DFT results

Q: What does r2SCAN give for carbon incorporated on the zirconium sublattice (C$_{Zr}$) in HfZrO$_4$ [P$\bar{1}$] (ordered phase of the alloy) (remark: this charge state isn't settled)?
A: The local moment on the C atom (charge +3, in its PAW sphere) is 0.00 μB and the local moment on the C atom (charge -1, in its PAW sphere) is 0.43 μB.